DFT results

## pristine Mo(110), tricarbonyl(cycloheptatriene)molybdenum adsorbed on a full inhibitor layer of butylphosphonic acid (bound by BuPO3H2 → PC4H10O3* + ½ H2; 5.9 per nm²), less one molecule per cell,, 1.54 nm² supercell, gas pressure 10 Pa
transition-state theory on rev-vdW-DF2//r²SCAN+rVV10 results
remark: not checked against measurements; the reference layer relaxed to a lower form; with estimated vibrations
log10 θeq of the intact molecule at 250 °C, neglecting reactions: -10.0

## reaction TiCl4* + Al* → TiCl3* + AlCl* on Al-terminated γ-TiAl(110)
harmonic transition-state theory on r²SCAN+rVV10//rev-vdW-DF2 results
remark: the same calculation in rev-vdW-DF2 missed its lab check on barriers; the energy of spin polarization is rev-vdW-DF2's; the saddle is only one stage's, and another may be higher; DFT didn't follow the whole path; the slab's lower magnetic state isn't used
base-10 logarithm of the per-site reverse rate constant in s⁻¹ at 300 °C and unit coverages: 5.6

## nickel monosilicide (space group Pnma), MnP-type, b < a < c, uniaxial compression along [100], all other stress components relaxed
r²SCAN results
d(Ni–Ni) of the most stretched bond at a compressive strain of 0%: 2.686 angstrom
d(Ni–Ni) of the most stretched bond at a compressive strain of 0.8%: 2.693 angstrom
d(Ni–Ni) of the most stretched bond at a compressive strain of 2%: 2.704 angstrom
d(Ni–Ni) of the most stretched bond at a compressive strain of 4%: 2.728 angstrom
d(Ni–Ni) of the most stretched bond at a compressive strain of 6%: 2.751 angstrom
d(Ni–Ni) of the most stretched bond at a compressive strain of 8%: 2.774 angstrom

## clean CoSi₂(111) with the surface stacking sequence Si/Co/Si, C atom (bonded to 2 H and O, and to Si of the surface) of intact adsorbed HCHO, surface coverage 0.91 nm⁻²
r²SCAN+rVV10 results
d(C–H): 1.09 angstrom
d(C–O): 1.46 angstrom
interatomic distance of the C-Si bond (adsorbate to substrate): 1.99 angstrom
height along the surface normal, measured from the adsorbate-free slab's topmost heavy atom: 1.6 angstrom

## pristine W(110), reaction [C2H3O2]* + Hf(NO3)4 → NO3* + [C2H3O2]Hf(NO3)3* at a full inhibitor layer of acetic acid (bound by AcOH → C2H3O2* + ½ H2; 7.4 per nm²), 1.48 nm² periodic slab model
rev-vdW-DF2//r²SCAN+rVV10 results
remark: not checked against measurements; from a constrained structure, not a true saddle; its electronic state is in doubt; the adsorbed precursor is ionized, so this holds only at about one per cell
activation barrier relative to the adsorbed state: 4.69 eV

## amorphous Al₂O₃/amorphous SiO₂ heterostructure, interstitial H (charge +1; 4.0 Å into the amorphous Al2O3 from the interface; nearest its centre are H at 0.0 Å, O at 1.0 Å and O at 2.2 Å) in a stack
PBEsol on HSE06 geometries results
remark: atoms' shifts narrowly missed their lab check; one small model of the interface
defect-induced O 1s BE shift without final-state effects (one atom 3.1 Å from the defect center, higher signed value of the 2 site types there): 0.85 eV
defect-induced initial-state ΔEB(Al 2p) for one atom at a distance of 3.2 Å from the defect center: 0.47 eV
defect-induced initial-state ΔEB(Al 2p) for one atom at a distance of 3.4 Å from the defect center: 0.72 eV

## self-trapped holes (a peroxide at charge +2) in amorphous In-Ga-Zn oxide (In:Ga:Zn = 10:1:1), on atoms within a few Å of an O site at the top of the valence band, originally bonded to Zn at 1.91 Å, In at 2.09 Å, In at 2.11 Å
r²SCAN results
remark: a learned potential made the glass; not checked against measurements, and a related check on crystals missed; a single hole may be bound too weakly; one site in one model; a lower form of another sort isn't counted; the holes would rather be in the valence band
correlation energy U: -0.29 eV

## Al7 Ga1 N8 (space group Cm), Ru dopant on an Al site, ordered-alloy cell, site 4b, N coordination number 4, mean interatomic distance to these N atoms 1.89 Å
DD-RSH-CAM results
ZPL energy for hole capture by the 0 charge state: 3.15 eV
reorganisation energy λ for hole capture by a centre of charge 0: 0.79 eV
mean phonon energy Eph for capture of a hole by the 0 charge state: 82 meV
lower bound on the Huang–Rhys factor S for hole capture in charge state 0: 9.6
classical hole capture barrier from the configuration coordinate diagram (initial charge 0): 1.77 eV
emission peak energy for radiative hole capture in charge state 0: 2.36 eV

## a free-standing (101) film of 6 cation layers cut from tetragonal (P42/nmc) Hf0.5Zr0.5O2, indexed on a 3.6 × 3.6 × 5.2 Å cell, Hf and Zr in alternate planes, bare, doped with 1 Ge for Hf per 45 Å² cell, dopants in the outermost cation layer
one-shot HSE06 on r²SCAN+rVV10 orbitals and geometries results
remark: not checked against measurements
solution energy (rutile GeO₂ consumed, monoclinic HfO₂ formed): 0.152 eV per Ge

## Mo_Cu defect 1.0 Å beneath the Al-terminated (001) surface of θ-CuAl₂
RPBE on rescaled rev-vdW-DF2 geometries results
remark: the same calculation in rev-vdW-DF2 missed its lab check on pure metals
reaction energy ΔE for host + Mo(s) → Mo-substituted host + Cu(s): 0.67 eV
impurity segregation energy, E(this site) − E(same site type 3.5 Å deep): -0.58 eV

## low-density a-InGaZnO₄ (ρ = 4.75 g/cm³), O atom (bonded to 2 In and 1 Ga; 2.07 Å from the defect) at an O vacancy (charge +2; the missing O was bonded to 2 In and 1 Ga; nearest metals In at 1.9 Å, In at 2.5 Å, Ga at 2.7 Å, Ga at 3.4 Å and In at 3.8 Å)
r²SCAN results
remark: such values missed their lab check; a learned potential made the glass
electric quadrupole coupling constant C_Q of the O-17 nucleus: 6.84 MHz
ηQ: 0.06

## pristine Ru(0001), reaction SiMe2(nBu)(NMe2) → SiMe2(nBu)* + NMe2* (SiMe2(nBu)(NMe2) = butyl(dimethylamino)dimethylsilane), 1.01 nm² periodic slab model
rev-vdW-DF2//r²SCAN+rVV10 results
remark: not checked against measurements
reaction energy from the separated reactants to the adsorbed products, with the surface annealed: -1.93 eV

## gas-phase reaction Hf(NHMe)4 → Hf(NHMe)3 + NHMe
r²SCAN-D4//PBE0-D3(BJ) results
remark: not checked against measurements
bond dissociation enthalpy at 298 K: 381.4 kJ/mol

## AlMe3 adsorbed on bare rutile GeO2(110), coverage 0.93 per nm², intact
HSE06-D3//r²SCAN+rVV10 results
remark: not checked against measurements; the gap nearly closes, so it's sensitive to the cell and method; depends on the slab's thickness; at best metastable, as a reacted form is lower in r2SCAN+rVV10
E(adsorbate/surface) − E(surface) − ½E(Al2Me6): -0.76 eV

## CH₃C(C)CH* → CH₃CC* + CH* on Si-terminated Mo₃Si(110)
harmonic transition-state theory on r²SCAN+rVV10//rev-vdW-DF2 results
remark: the same calculation in rev-vdW-DF2 missed its lab check on barriers
log₁₀ of the forward rate constant kf (s⁻¹) at 200 °C: -4.0
log₁₀ of the forward rate constant kf (s⁻¹) at 300 °C: -0.9
log₁₀ of the forward rate constant kf (s⁻¹) at 400 °C: 1.3
base-10 logarithm of the per-site reverse rate constant in s⁻¹ at 300 °C and unit coverages: 7.8

## electron-impact cracking of GeO(OH)₂ gas to GeO(OH)⁺ + OH + 2e⁻
PBE0-D3(BJ)//ωB97X-D3(BJ) results
remark: not checked against measurements
reaction threshold energy from thermochemistry at 0 K: 13.15 eV